Calculated properties

formula & symmetry & method & result \\
\hline
lanthanum bismuth oxide La$_{2}$Bi$_{4}$O$_{9}$ & No. 5 & r²SCAN & ρ$_{calc}$ 8.25 g/cm³; formation energy with respect to competing phases 58 meV/atom; cohesion energy 4.92 eV/atom \\
barium manganese ruthenium oxide Ba$_{3}$Mn$_{2}$RuO$_{9}$ & No. 12 & r²SCAN+U & ρ$_{calc}$ 6.26 g/cm³; formation energy with respect to competing phases 19 meV/atom \\